DFT results

formula  system  functional  remark  result
the reaction AlH(N(CH3)3)* → Al(N(CH3)3)* + H* on Al/Ru-terminated RuAl(110)  -  harmonic transition-state theory on RPBE//rev-vdW-DF2  -  log10 k_fwd (s⁻¹) at 200 °C 12.9; log10 k_fwd (s⁻¹) at 300 °C 13.0; log10 k_fwd (s⁻¹) at 400 °C 13.1; log10 of the reverse reaction rate per site in s⁻¹ at unit coverages and 300 °C 13.1
*Ta(CH3O)5(NH) → *Ta(CH3OH)(CH3O)4N on ε-TaN(10-11) (N-terminated)  -  harmonic transition-state theory on rev-vdW-DF2  this method missed its lab check on barriers  log10 k_fwd (s⁻¹) at 200 °C 2.1; log10 k_fwd (s⁻¹) at 300 °C 4.0; log10 k_fwd (s⁻¹) at 400 °C 5.4; log10(k_rev/s⁻¹) at 300 °C 10.2
*RhCl(CO) → *RhCl + *CO on Rh(211) (CO precoverage 5.6 nm⁻²)  1.07 nm² of surface per periodic cell  harmonic transition-state theory on rev-vdW-DF2  this method missed its lab check on clean surfaces' barriers; an adsorbed state may be short-lived; the saddle has no imaginary mode on a rigid slab; the saddle is mainly another motion than the bond's breaking  log10 k_fwd (s⁻¹) at 200 °C 10.4; log10 k_fwd (s⁻¹) at 300 °C 10.7; log10 k_fwd (s⁻¹) at 400 °C 10.9
reaction Ru(acac)2(CO)2* + H* → Ru(acac)(CO)2* + Hacac* on Ru(0001)  Hacac: acetylacetone (enol), acac: acetylacetonate  harmonic transition-state theory on r²SCAN+rVV10//rev-vdW-DF2  the same calculation in rev-vdW-DF2 missed its lab check on barriers; a lower path, on which other bonds change too, may exist; an H atom lies under the surface at this top, so a lower path may exist; only an estimate, as no saddle converged  log10 of the site-normalized forward rate constant in s⁻¹ at unit coverages, 200 °C 0.1; log10 of the site-normalized forward rate constant in s⁻¹ at unit coverages, 300 °C 2.6; log10 of the site-normalized forward rate constant in s⁻¹ at unit coverages, 400 °C 4.4
reaction Co(EtCp)* + H* → Co* + EtCpH* on Co/Si-terminated CoSi2(110)  EtCpH: 1-ethylcyclopentadiene  harmonic transition-state theory on RPBE//rev-vdW-DF2  -  log10 of the site-normalized forward rate constant in s⁻¹ at unit coverages, 200 °C 2.5; log10 of the site-normalized forward rate constant in s⁻¹ at unit coverages, 300 °C 4.4; log10 of the site-normalized forward rate constant in s⁻¹ at unit coverages, 400 °C 5.8; log10 of the reverse reaction rate per site in s⁻¹ at unit coverages and 300 °C 7.0
reaction ZrI* + H* → Zr* + HI* on Al-terminated D023-ZrAl3(110)  -  harmonic transition-state theory on r²SCAN+rVV10//rev-vdW-DF2  the same calculation in rev-vdW-DF2 missed its lab check on barriers; no saddle was found on the path  log10 of the site-normalized forward rate constant in s⁻¹ at unit coverages, 200 °C -14.8; log10 of the site-normalized forward rate constant in s⁻¹ at unit coverages, 300 °C -9.6; log10 of the site-normalized forward rate constant in s⁻¹ at unit coverages, 400 °C -6.0; log10 of the reverse reaction rate per site in s⁻¹ at unit coverages and 300 °C 12.9
the reaction TaBr5* → TaBr4* + Br* on Al-terminated Al3Ta(110) precovered with 17.2 H per nm²  1.4 nm² cell  harmonic transition-state theory on rev-vdW-DF2  this method missed its lab check on clean surfaces' barriers; the surface itself rearranges; the layer rearranges into a higher form than its reference, and a lower one may exist; it may split as it lands; the saddle has no imaginary mode on a rigid slab; the search may have missed a lower arrangement of the layer; may include a further rebuilding of the surface; the saddle is mainly another motion than the bond's breaking; may be too fast, as any rise to the separated fragments isn't counted  log10 k_fwd (s⁻¹) at 200 °C 10.0; log10 k_fwd (s⁻¹) at 300 °C 10.4; log10 k_fwd (s⁻¹) at 400 °C 10.7
hydrogen transfer from CH3NH* to the Sc/Si-terminated ScSi(010) surface (c < a < b axis convention) to give CH3N* and H*  -  harmonic transition-state theory on rev-vdW-DF2  this method missed its lab check on barriers  log10 k_fwd (s⁻¹) at 200 °C -2.0; log10 k_fwd (s⁻¹) at 300 °C 0.6; log10 k_fwd (s⁻¹) at 400 °C 2.4; log10 of the reverse reaction rate per site in s⁻¹ at unit coverages and 300 °C 3.3
reaction HI* → H* + I* on Ru/Si-terminated CsCl-type RuSi(110) precovered with 5.1 I per nm²  0.97 nm² of surface per periodic cell  harmonic transition-state theory on optB88-vdW//rev-vdW-DF2  the same calculation in rev-vdW-DF2 missed its lab check on clean surfaces' barriers  log10 k_fwd (s⁻¹) at 200 °C 10.9; log10 k_fwd (s⁻¹) at 300 °C 11.3; log10 k_fwd (s⁻¹) at 400 °C 11.5
the reaction cyclo[CCHCH2CH2CHCHCHCH]* → cyclo[CCHCH2CHCHCHCHCH]* + H* on Al/Cu-terminated θ-CuAl2(101)  -  harmonic transition-state theory on optB88-vdW//rev-vdW-DF2  the same calculation in rev-vdW-DF2 missed its lab check on barriers; the barrier may be too low, as DFT didn't follow the whole path  log10 k_fwd (s⁻¹) at 200 °C 0.0; log10 k_fwd (s⁻¹) at 300 °C 2.3; log10 k_fwd (s⁻¹) at 400 °C 4.0; log10 of the reverse reaction rate per site in s⁻¹ at unit coverages and 300 °C 3.1
the reaction H2O* → OH* + H* on Mo(321) precovered with 1.2 PhEt per nm²  1.67 nm² cell, PhEt: ethylbenzene  harmonic transition-state theory on optB88-vdW//rev-vdW-DF2  the same calculation in rev-vdW-DF2 missed its lab check on clean surfaces' barriers  log10 k_fwd (s⁻¹) at 200 °C 10.0; log10 k_fwd (s⁻¹) at 300 °C 10.5; log10 k_fwd (s⁻¹) at 400 °C 10.9; log10 of the reverse reaction rate per site in s⁻¹ at unit coverages and 300 °C -5.6
reaction CoCp(CO)2* → Co(CO)2* + (Cp)* on Co(0001)  -  harmonic transition-state theory on optB88-vdW//rev-vdW-DF2  the same calculation in rev-vdW-DF2 missed its lab check on barriers; the path may rise further; only an estimate, as no saddle converged  log10 k_fwd (s⁻¹) at 200 °C 0.5; log10 k_fwd (s⁻¹) at 300 °C 2.7; log10 k_fwd (s⁻¹) at 400 °C 4.3; log10 of the reverse reaction rate per site in s⁻¹ at unit coverages and 300 °C 1.1; log10 γ at 300 °C, γ = reaction probability per gas-surface collision 0.0
reaction Ni(EtCp)2* → Ni(cyclo[C(CHCH3)CHCHCHCH])(EtCp)* + H* on Ni/Si-terminated NiSi(111) precovered with 2.6 H per nm²  1.54 nm² of surface per periodic cell  harmonic transition-state theory on optB88-vdW//rev-vdW-DF2  the same calculation in rev-vdW-DF2 missed its lab check on clean surfaces' barriers; may be too fast, as any rise to the separated fragments isn't counted  log10 k_fwd (s⁻¹) at 200 °C 5.0; log10 k_fwd (s⁻¹) at 300 °C 6.5; log10 k_fwd (s⁻¹) at 400 °C 7.6
reaction NiCp(NO)* → Ni(NO)* + (Cp)* on Si-terminated NiSi2(111) precovered with 2.6 N(CH3)2 per nm²  1.15 nm² of surface per periodic cell  harmonic transition-state theory on RPBE//rev-vdW-DF2  may be too fast, as any rise to the separated fragments isn't counted; the reactant is unbound in this method, so this means little  log10 k_fwd (s⁻¹) at 200 °C 7.7; log10 k_fwd (s⁻¹) at 300 °C 8.6; log10 k_fwd (s⁻¹) at 400 °C 9.2
the reaction CH3C(CH2)NCHCHNC(CH3)CH3* → CH3C(CH3)NCHCHN* + CH3CCH2* on Al-terminated NiAl(100)  -  harmonic transition-state theory on r²SCAN+rVV10//rev-vdW-DF2  the same calculation in rev-vdW-DF2 missed its lab check on barriers; the barrier may be too low, as DFT didn't follow the whole path  log10 k_fwd (s⁻¹) at 200 °C 5.8; log10 k_fwd (s⁻¹) at 300 °C 7.2; log10 k_fwd (s⁻¹) at 400 °C 8.2; log10 of the reverse reaction rate per site in s⁻¹ at unit coverages and 300 °C 5.4
Br loss from SiBr2Cl* to give SiBrCl* and Br* on the Si-terminated (210) facet of HfSi (axis convention b < c < a)  -  harmonic transition-state theory on rev-vdW-DF2  this method missed its lab check on barriers  log10 k_fwd (s⁻¹) at 200 °C 12.0; log10 k_fwd (s⁻¹) at 300 °C 12.1; log10 k_fwd (s⁻¹) at 400 °C 12.2; log10 of the reverse reaction rate per site in s⁻¹ at unit coverages and 300 °C 8.9
NH3* → NH2* + H* step on a η2-CuAl(001) slab with Al/Cu termination, Miller indices referred to axes b < c < a  -  harmonic transition-state theory on r²SCAN+rVV10//rev-vdW-DF2  the same calculation in rev-vdW-DF2 missed its lab check on barriers  log10 k_fwd (s⁻¹) at 200 °C 1.9; log10 k_fwd (s⁻¹) at 300 °C 3.7; log10 k_fwd (s⁻¹) at 400 °C 5.1; log10 of the reverse reaction rate per site in s⁻¹ at unit coverages and 300 °C 1.5; log10 γ at 300 °C, γ = reaction probability per gas-surface collision -1.6
CHCHCCHCH(ads) → CHCHCCH(ads) + CH(ads) on Ir(100)  -  harmonic transition-state theory on r²SCAN+rVV10//rev-vdW-DF2  the same calculation in rev-vdW-DF2 missed its lab check on barriers  log10 k_fwd (s⁻¹) at 200 °C -1.4; log10 k_fwd (s⁻¹) at 300 °C 1.2; log10 k_fwd (s⁻¹) at 400 °C 2.9; log10 of the reverse reaction rate per site in s⁻¹ at unit coverages and 300 °C -1.3
surface step SiCl2CH3* → CH3* + SiCl2* on molybdenum/silicon-terminated tetragonal MoSi2(110)  -  harmonic transition-state theory on rev-vdW-DF2  this method missed its lab check on barriers  log10 k_fwd (s⁻¹) at 200 °C -1.7; log10 k_fwd (s⁻¹) at 300 °C 0.9; log10 k_fwd (s⁻¹) at 400 °C 2.7; log10 of the reverse reaction rate per site in s⁻¹ at unit coverages and 300 °C 6.7
the reaction SiH2I2* → SiH2I* + I* on Si-terminated PtSi(011) (axes b < a < c) precovered with 5.1 F per nm²  1.58 nm² cell  harmonic transition-state theory on RPBE//rev-vdW-DF2  it may split as it lands; the barrier may be too high, as the path starts above the reactants' lowest state; the surface itself rearranges; the layer rearranges into a higher form than its reference, and a lower one may exist; the reactant is unbound in this method, so this means little  log10 k_fwd (s⁻¹) at 200 °C -1.1; log10 k_fwd (s⁻¹) at 300 °C 1.4; log10 k_fwd (s⁻¹) at 400 °C 3.1
reaction Ti(CH3)2Cp2* → Ti(CH3)Cp2* + CH3* on Si-terminated C54-TiSi2(111) precovered with 5.5 I per nm²  1.82 nm² of surface per periodic cell  harmonic transition-state theory on RPBE//rev-vdW-DF2  the surface itself rearranges; no saddle, and the path may rise further; may be too fast, as any rise to the separated fragments isn't counted; the reactant is unbound in this method, so this means little  log10 k_fwd (s⁻¹) at 200 °C 4.6; log10 k_fwd (s⁻¹) at 300 °C 5.8; log10 k_fwd (s⁻¹) at 400 °C 6.7
SiHCl2–H bond-breaking step SiH2Cl2* → SiHCl2* + H* on Si-terminated TaSi2(10-12) with 3.9 N(CH3)2 nm⁻² preadsorbed  1.53 nm² of surface per periodic cell  harmonic transition-state theory on RPBE//rev-vdW-DF2  an adsorbed state may be short-lived; it may split as it lands; the layer rearranges into a higher form than its reference, and a lower one may exist; getting through the layer probably has a higher barrier; the reactant is unbound in this method, so this means little  log10 k_fwd (s⁻¹) at 200 °C 1.1; log10 k_fwd (s⁻¹) at 300 °C 2.8; log10 k_fwd (s⁻¹) at 400 °C 4.0
surface reaction Al(acac)(CH3)* → Al(acac)* + CH3* at the Pt(111) surface  acac: acetylacetonate  harmonic transition-state theory on r²SCAN+rVV10//rev-vdW-DF2  the same calculation in rev-vdW-DF2 missed its lab check on barriers  log10 k_fwd (s⁻¹) at 200 °C 11.1; log10 k_fwd (s⁻¹) at 300 °C 11.4; log10 k_fwd (s⁻¹) at 400 °C 11.6; log10 of the reverse reaction rate per site in s⁻¹ at unit coverages and 300 °C 8.1